Computed values

crystal & symmetry & case & theory & E$_{surf}$ [J/m²] \\
\hline
I1 O12 Sr5 V3(10$\bar{1}$2) surface & No. 176 & - & r2SCAN & 0.6 \\
LaCoGe & P213 & (210) surface, no spin & r2SCAN & 1.1 \\